Simulation summary

When a surface Rh atom (bonded to 9 Rh, and to C and Hf of the adsorbate; 0.3 Å above the adsorbate-free surface's top heavy atom) beside intact adsorbed HfCp(NMe2)3 on bare Rh(111) (coverage 1.01 per nm²) is calculated with r2SCAN on r2SCAN+rVV10 geometries (remark: partly dissociated, with a bond stretched by over 18%), the ground-state q_Bader(Rh) is -0.16 e and the q_Bader(Rh) with the core hole (hole charge included) is -0.23 e.

We ran r2SCAN on interstitial rhodium diffusion in hexagonal NbN (niobium mononitride) (P-6m2, hexagonal) and found that its Bader charge on Rh in the most stable configuration is -0.53 e, its Rh magnetic moment in the lowest-energy configuration is 0 μB, its ground-state relaxation volume is 22.8 Å3, its minimum Rh-N distance in the ground state is 1.93 angstrom and its minimum Rh-Nb distance in the ground state is 2.31 angstrom.

When rhodium diffusion by exchange with a vacancy in tetragonal IrO2 (iridium dioxide) (P42/mnm, tetragonal) (occupying the Ir lattice site, associated with a missing Ir atom) is calculated with r2SCAN, the Bader charge on Rh in the most stable configuration is 1.60 e, the Rh magnetic moment in the lowest-energy configuration is 0 μB, the ground-state relaxation volume is -4.4 Å3 and the minimum Rh-O distance in the ground state is 1.97 angstrom.

When interstitial rhodium diffusion in trigonal Ta2C (ditantalum carbide) (P-3m1, trigonal) is calculated with r2SCAN, the Bader charge on Rh in the most stable configuration is -1.67 e, the Rh magnetic moment in the lowest-energy configuration is 0 μB, the ground-state relaxation volume is 19.3 Å3 and the minimum Rh-Ta distance in the ground state is 2.29 angstrom.

We ran r2SCAN on an extra Rh atom in amorphous ZrO2 (charge -1, mean over cells' lowest sites) (remark: a learned potential made the glass) and found that its Bader charge on the Rh atom is -0.25 e and its total spin moment of the cell is 0.0 μB.

When interstitial rhodium diffusion in cubic CoSi2 (cobalt disilicide) (Fm-3m, cubic) is calculated with r2SCAN, the Bader charge on Rh in the most stable configuration is -1.69 e, the Rh magnetic moment in the lowest-energy configuration is 0 μB, the ground-state relaxation volume is 9.5 Å3, the minimum Rh-Si distance in the ground state is 2.41 angstrom and the minimum Rh-Co distance in the ground state is 2.62 angstrom.

When interstitial rhodium in cubic Ta (tantalum metal) (Im-3m, cubic) is calculated with r2SCAN, the Bader charge on Rh is -1.60 e, the atomic magnetic moment of rhodium is 0 μB, the relaxation volume is 22.6 Å3 and the shortest rhodium-tantalum distance is 2.30 angstrom.

We ran r2SCAN on rhodium diffusion by exchange with a vacancy in cubic AlOs (Pm-3m, cubic) (occupying the Al lattice site, associated with a missing Al atom) (remark: in the lowest pair an atom of Os has filled the Al vacancy and left its own site empty) and found that its Bader charge on Rh in the most stable configuration is -0.23 e, its Rh magnetic moment in the lowest-energy configuration is 0 μB, its ground-state relaxation volume is -1.0 Å3, its minimum Rh-Os distance in the ground state is 2.57 angstrom and its minimum Rh-Al distance in the ground state is 2.82 angstrom.